| compound | space group | method | result |
|---|---|---|---|
| monoclinic V(BF4)2 | C2/c | r2SCAN+U | effective electron mass at 3° to the a direction 4.8 m0; electron effective mass along the b axis 8.2 m0; m_e* at 3° from the ab-plane normal 41 m0 |
| tetragonal NaFeAs | P4/nmm | r²SCAN | in-plane (ab) electron effective mass 2.3 m0; electron effective mass along c 1.8 m0 |
| tetragonal TlAgSeO4 | I-4 | r²SCAN | in-plane (ab) electron effective mass 3.7 m0; electron effective mass along c 1.3 m0 |
| Tl2Sr2NpO6 | C2/m | r²SCAN | effective mass m_n* for electrons 7° away from [101] 3.0 m0; effective mass m_n* for electrons 10° away from [10−1] 3.4 m0; electron effective mass along the b axis 4.5 m0 |
| tetragonal Zr2FePtSb2 | I-42d | r²SCAN | in-plane (ab) electron effective mass 2.1 m0; electron effective mass along c 2.1 m0 |
| monoclinic KNb(PO4)2 | C2/c | r²SCAN | m_e* at 15° from the (100) plane normal 1.9 m0; electron effective mass along the b axis 2.0 m0; electron effective mass along a direction 15° from [001] 5.1 m0 |
| monoclinic Rb2NaBiCl6 | P21/c | r2SCAN+rVV10 | electron effective mass along the b axis 0.70 m0; m_e* at 25° from the (100) plane normal 0.93 m0; effective mass m_n* for electrons 6° away from [10−1] 1.9 m0 |
| monoclinic CaMnBr4 | C2/m | r2SCAN+U+rVV10 | electron effective mass along the b axis 0.65 m0 |
| monoclinic Li3Pm2DyS6 | C2/m | r²SCAN | electron effective mass along the b axis 0.45 m0; electron m* (∥ a) 0.45 m0; electron effective mass perpendicular to the ab plane 0.54 m0 |
| triclinic LiMn(SO4)F | P-1 | r2SCAN+U | conduction-band effective mass 14° off the ac-plane normal 0.53 m0; electron effective mass along a direction 12° from [001] 0.61 m0; m_e* at 11° from the (100) plane normal 0.66 m0 |
| hexagonal Cs6TiS4 | P63mc | r2SCAN+rVV10 | in-plane (ab) electron effective mass 5.5 m0; electron effective mass along c 2.5 m0 |
| orthorhombic RbCeZnTe3 | Cmcm | r2SCAN+rVV10 | electron m* (∥ a) 8.8 m0; electron effective mass along c 20 m0 |
| orthorhombic Rb2LiAlBi2 | Ibam | r2SCAN+rVV10 | electron effective mass along c 0.11 m0; electron m* (∥ a) 0.12 m0; electron effective mass along the b axis 0.14 m0 |
| C4H6F4Li2N2O11S4 | P-1 | r2SCAN+rVV10 | effective electron mass at 17° to the a direction 41 m0 |
| triclinic Bi3B7O12 | P-1 | r²SCAN | conduction-band effective mass at 7° to the b direction 0.57 m0; effective mass m_n* for electrons 18° away from [10−1] 0.87 m0; effective mass m_n* for electrons 10° away from [101] 1.2 m0 |
| Sc2Se3 | C2/c | r²SCAN | effective mass m_n* for electrons 2° away from [101] 0.29 m0; electron effective mass along the b axis 0.34 m0; conduction-band effective mass along the [10−1] axis 2.0 m0 |
| monoclinic VOF2 | P2 | r2SCAN+U | electron m* (∥ a) 2.1 m0; electron effective mass along the b axis 2.3 m0 |
| triclinic CoInF6 | P-1 | r2SCAN+U | conduction-band effective mass at 2° to the b direction 24 m0 |
| monoclinic K2MgZr2S6 | C2/m | r2SCAN+rVV10 | electron effective mass along the b axis 0.64 m0; effective electron mass at 8° to the a direction 0.82 m0; m_e* at 8° from the ab-plane normal 2.2 m0 |
| monoclinic C10H8CuN10 | P21/c | r2SCAN+rVV10 | electron effective mass along a direction 4° from [001] 8.6 m0 |
| orthorhombic Mg3GaAs3 | Pnma | r²SCAN | electron effective mass along the b axis 0.15 m0; electron effective mass along c 0.55 m0; electron m* (∥ a) 0.64 m0 |
| tetragonal DyFe2PaO8 | I-4m2 | r2SCAN+U | in-plane (ab) electron effective mass 2.0 m0; electron effective mass along c 19 m0 |
| TlPbSbBr6 | P-31c | r2SCAN+rVV10 | in-plane (ab) electron effective mass 0.59 m0; electron effective mass along c 0.64 m0 |
| orthorhombic YCu3O2(SeO3)2Cl | Pmmn | r²SCAN | electron effective mass along c 3.1 m0; electron m* (∥ a) 3.2 m0; electron effective mass along the b axis 4.7 m0 |
| monoclinic SrCuIrO6 | C2 | r²SCAN | electron effective mass along the b axis 6.4 m0; effective electron mass at 8° to the a direction 7.7 m0; m_e* at 8° from the ab-plane normal 21 m0 |
| monoclinic Sr4CeHfO8 | P2/m | r²SCAN | electron effective mass along the b axis 9.2 m0 |
| Hf2ZrPd4Sb4 | I-42m | r²SCAN | in-plane (ab) electron effective mass 1.0 m0; electron effective mass along c 0.68 m0 |
| trigonal RbKHgF6 | P3m1 | r²SCAN | in-plane (ab) electron effective mass 3.6 m0 |
| Cs2S | Pnma | r2SCAN+rVV10 | electron effective mass along c 0.34 m0; electron effective mass along the b axis 0.34 m0; electron m* (∥ a) 0.40 m0 |
| trigonal RaGaAtO6 | P312 | r²SCAN | in-plane (ab) electron effective mass 0.57 m0; electron effective mass along c 0.75 m0 |
| monoclinic BiNpBr6 | C2/m | r2SCAN+rVV10 | effective mass m_n* for electrons 2° away from [10−1] 0.30 m0; electron effective mass along the b axis 6.4 m0; effective mass m_n* for electrons 2° away from [101] 6.5 m0 |
| tetragonal Sm4Si2O7S3 | I41/amd | r²SCAN | in-plane (ab) electron effective mass 2.9 m0; electron effective mass along c 1.1 m0 |